We ran DFT-LDA on trigonal GaAl5P6 (space group #156) and found that its cell volume per atom is 20.0 Å³/atom.
We ran PBE+D3(BJ)-ATM on rhombohedral SnZrO3 (space group #160) (biaxial ε_∥ = +0.5%, (0001) plane) and found that its cell volume per atom is 14.8 Å³/atom.